DFT results

Task: estimate the PBEsol + Landauer transport result for the bcc W(110) / Si-terminated fluorite CoSi2(111) junction (stack order bottom → top, 12:7 coincidence-lattice match, strained by at most 1.4%, twist angle 24° between consecutive crystals' close-packed rows) (remark: the same calculation in r2SCAN missed its lab check on sharp joins of pure metals; an idealized interface).
Answer: AR 2.13 fΩ m², average reflection probability R for electrons incident from the lower W side 65.7 %, mean electron reflection probability, upper CoSi2 side 63.5 % and conductance per area from the Landauer formula 0.3027 ×10¹⁵ S/m²

Task: estimate the r2SCAN meta-GGA result for W in place of Si at the WSi2(110) (tetragonal) / TiN(111) (N-terminated) coincidence interface (one antisite atom per 0.71 nm², 4:9 coincidence of surface cells, 0.2° rotation, TiN strained by 1.2% and 0.4%) (remark: this method missed its lab check; an idealized interface, with no sites tried inside the TiN).
Answer: work-of-separation change per antisite atom, Rice–Wang, WSi2 fracture surface (embrittling if negative) -0.91 eV and change in the work of separation per unit area, antisite atom on the WSi2 fracture surface -0.21 J m-2

Task: estimate the HSE06 ΔSCF on r2SCAN geometries result for an O atom (of a hydroxyl; neighbours Ga at 1.92 Å (which has 4 O), In at 2.15 Å (5 O); H at 0.973 Å; 0.97 Å from the defect) at interstitial H (charge +1; as a hydroxyl; nearest metals Ga at 2.6 Å, In at 2.8 Å, Ga at 2.9 Å, Zn at 3.0 Å and Zn at 3.4 Å) in low-density amorphous InGaZnO4 (4.75 g/cm³) (remark: a learned potential made the glass; without the cell's charged background, about 0.2 eV higher per unit of positive charge).
Answer: ΔEB(O 1s) with respect to the pristine-film O average 2.01 eV

Q: What does harmonic transition-state theory on r2SCAN+rVV10//rev-vdW-DF2 give for AlH(CH3)2Cl* + RuCl3* -> Ru(CH3)Cl3* + AlH(CH3)Cl* on Al-terminated RuAl (100) (remark: the same calculation in rev-vdW-DF2 missed its lab check on barriers; a bond is so stretched that an adsorbate may be little more than its pieces; the barrier may be too low, as DFT didn't follow the whole path; a lower minimum lies just before the saddle)?
A: The log10 of the forward rate coefficient in s⁻¹ per surface site at 200 °C, for unit coverages of the reactants is 8.5, the log10 of the forward rate coefficient in s⁻¹ per surface site at 300 °C, for unit coverages of the reactants is 9.1 and the log10 of the forward rate coefficient in s⁻¹ per surface site at 400 °C, for unit coverages of the reactants is 9.6.

Task: estimate the transition-state theory on rev-vdW-DF2//r2SCAN+rVV10 result for MoO2Cl2 adsorbed on a full inhibitor layer of bis(dimethylamino)dimethylsilane (bound by SiMe2(NMe2)2 → SiC6H17N2* + ½ H2; 1.9 per nm²) on Ru (0001), bare (10 Pa gas pressure, 1.57 nm² cell) (remark: not checked against measurements; it binds more strongly between the inhibitors; the adsorbed precursor is ionized, so this holds only at about one per cell; with estimated vibrations).
Answer: log₁₀ of the equilibrium fractional surface coverage of the undissociated molecule at 400 °C, reactions excluded -7.1

Task: estimate the r2SCAN+rVV10 result for the removal of one surface atom as HfBr4(g) on amorphous HfO2 with 6.7 OH per nm², after replacing 5.0 OH per nm² by Br (1.20 nm² cell) (remark: not checked against measurements; a rebuilt layer, which a real surface needn't reach; an upper bound; one patch of a glass that a learned potential made).
Answer: lowest removal energy found among the sites, with any ligands supplied by the surface 6.95 eV

Q: What does r2SCAN meta-GGA give for an O atom (bonded to 2 Ga and 1 Zn at 1.85 to 2.02 Å) in a-GaZnO (Ga:Zn = 5:1) (non-defective cell, melt-quench realization 1) (remark: such values missed their lab check; a learned potential made the glass)?
A: The nuclear quadrupole coupling constant C_Q of ¹⁷O is 5.97 MHz and the electric-field-gradient (EFG) asymmetry η is 0.61.

Task: estimate the B3LYP-D4/C-PCM result for the first transition state in the aqueous oxidation of the Ge-Ge bond of GeHF2-GeH3 (a cluster model of germanium) by peracetic acid (3 further explicit waters, etchant at 1 mol/L, multistep oxidation; at this point: Ge-O forms and H transfer).
Answer: Ge(central)–Ge(leaving) bond length 2.441 Å, imaginary frequency magnitude 479 cm⁻¹, bond-forming Ge–O distance 2.232 Å and angle between the incoming and leaving groups at the reaction center 85 °

Task: estimate the rev-vdW-DF2//r2SCAN+rVV10 result for the reaction [C4H9S]* + Ru(EtCp)(dmpd) → dmpd* + [C4H9S]Ru(EtCp) (Ru(EtCp)(dmpd) = (2,4-dimethylpentadienyl)(ethylcyclopentadienyl)ruthenium) at a full inhibitor layer of butanethiol (bound by BuSH → C4H9S* + ½ H2; 5.6 per nm²) on bare TiN(100) (1.78 nm² cell) (remark: not checked against measurements; from a constrained structure, not a true saddle; the reference layer relaxed to a lower form).
Answer: transition-state energy relative to the separated reactants 8.37 eV and energy barrier with respect to the adsorbed state 8.77 eV

Task: estimate the LDA on r2SCAN+rVV10 geometries result for the 180° domain wall parallel to (21-30) in Ga0.630Sc0.370N (wurtzite, P6_3mc) (IDB* domain wall, kink-to-kink distance 2½ cells, step carried by the kinks already present, one random site decoration over 216 sites) (remark: not checked against measurements).
Answer: areal energy density of the domain wall 221 mJ/m²

Task: estimate the B2GP-PLYP-D3(BJ)//ωB97X-D3(BJ) result for the gas-phase ion-pair formation e⁻ + SiMe(OEt)3 → Si(OEt)3⁺ + CH3⁻ + e⁻ (remark: not checked against measurements).
Answer: reaction threshold energy from thermochemistry at 0 K 9.81 eV

Q: What does RPBE//rev-vdW-DF2 give for the dissociation of adsorbed SiBrI into adsorbed SiBr and I on Si/Ti-terminated C54 TiSi2(131) (a < b < c setting) (remark: a bond is so stretched that an adsorbate may be little more than its pieces; a lower path, on which other bonds change too, may exist; the barrier may be far too high, as the path may not begin at the reactant's lowest pose; the path may not begin at the reactant's pose)?
A: The ETS − EIS, with the adsorbed reactant as initial state is 1.00 eV.

Task: estimate the rev-vdW-DF2//r2SCAN+rVV10 result for the ligand transfer F* + SiCl4 → Cl* + SiFCl3, which hands Cl to a top Al atom (originally bonded to 5 F) on α-AlF3(01-12) at its fivefold site (1.92 nm² cell) (remark: not checked against measurements).
Answer: adsorption energy before reaction (negative if bound) -0.52 eV and energy change from the separated reactants to the products as adsorbed, desorption not included -0.31 eV

Task: estimate the PW6B95-D3(BJ)//ωB97X-D3(BJ) result for Ga(CH3)3 + SiH4 → Ga(SiH3)(CH3)2 + CH4 (silylation, gas phase) (remark: not checked against measurements).
Answer: heat of reaction ΔH at 298 K -30.1 kJ mol⁻¹

Task: estimate the optB88-vdW on rev-vdW-DF2 geometries result for an ordered monolayer of the phosphonic acid C12H11O3P (R-PO(OH)2 → RPO3H* + ½ H2, R = biphenyl-4-yl) on bare (111)-oriented copper surface (molecules packed at 4.55 per nm², 2 to a cell) (remark: not checked against measurements; noisy by about 0.05 eV).
Answer: substrate workfunction (WF) before SAM deposition 5.09 eV

Q: What does scalar-relativistic PBE0 give for a pair of neutral Ne and Pb atoms in vacuum (lowest-energy electronic solution found, classical scattering integral over the repulsive part of the pair potential, energy as ECM) (remark: not checked against measurements)?
A: The elastic momentum-transfer cross section Qm at 100 eV is 3.78 Å², the elastic momentum-transfer cross section Qm at 300 eV is 2.28 Å², the elastic momentum-transfer cross section Qm at 1000 eV is 1.16 Å² and the elastic momentum-transfer cross section Qm at 3000 eV is 0.572 Å².

Q: What does transition-state theory on optB88-vdW//r2SCAN+rVV10 give for the reaction [C2H3O2]* + Hf(NEtMe)4 → NEtMe* + [C2H3O2]Hf(NEtMe)3* (Hf(NEtMe)4 = tetrakis(ethylmethylamido)hafnium) at a full inhibitor layer of acetic acid (bound by AcOH → C2H3O2* + ½ H2; 7.4 per nm²), less one molecule per cell, on bare W(110) (1.48 nm² cell, gas at 10 Pa) (remark: not checked against measurements; from a constrained structure, not a true saddle; the final products' energy is unknown; with estimated vibrations)?
A: The log10(net TOF / s⁻¹) at 150 °C, without competing reactions is -50.4, the log10(net TOF / s⁻¹) at 250 °C, without competing reactions is -42.1 and the log10(net TOF / s⁻¹) at 350 °C, without competing reactions is -36.5.

Task: estimate the harmonic transition-state theory on RPBE//rev-vdW-DF2 result for the surface reaction Al(C2H5)3(a) → Al(C2H5)2(a) + C2H5(a) on Al-terminated θ-CuAl2(001) prefunctionalized with 1.1 acac groups/nm² (1.83 nm² cell, acac: acetylacetonate) (remark: may be too fast, as any rise to the separated fragments isn't counted).
Answer: log10 of the probability of reaction per impinging gas molecule at 300 °C, provided the layer does not block it -8.4

Q: What does ωB97M-V//ωB97X-D3(BJ) give for the gas-phase dissociation GaF3(NHMe2)⁺ (in loosely held pieces) → GaF3⁺ + HNMe2 (remark: not checked against measurements)?
A: The fragmentation energy at 0 K is 6.08 eV.

Task: estimate the DFT (PBEsol) result for the Σ11 (441)/(-2-25)[1-10] asymmetric tilt grain boundary in CsCl-type NiAl (remark: not checked against measurements).
Answer: work of separation 3.31 J m-2

Task: estimate the PBE0-D3(BJ)//ωB97X-D3(BJ) result for dissociative electron capture by gaseous ZrCl3 to give ZrCl2 + Cl⁻ (remark: not checked against measurements).
Answer: reaction threshold energy from thermochemistry at 0 K 1.69 eV

Task: estimate the ωB97M-V without VV10//ωB97X-D3(BJ) result for gaseous MoO2F2 (name: difluorodioxomolybdenum).
Answer: permanent dipole moment 0.82 D

Task: estimate the r2SCAN meta-GGA result for a free-standing [110] nanowire (d = 0.81 nm) of ZrN (space group Fm-3m, cubic) (modeled as a periodic Zr7N7 cell of 14 atoms).
Answer: bond deficit of the ideal cut normalised to the bulk bond count (r_cut = 2.75 Å) 26 % and proportion of under-coordinated atoms in the unrelaxed, as-cut geometry 79 %

Q: What does r2SCAN+rVV10//rev-vdW-DF2 give for formation of cyclo[CH(O)CHCH2CHCHCH]* and H* from cyclo[CH(O)CHCH2CH2CHCH]* on the Ir(211) facet (remark: not checked against measurements)?
A: The reaction energy with each species adsorbed separately is -0.89 eV.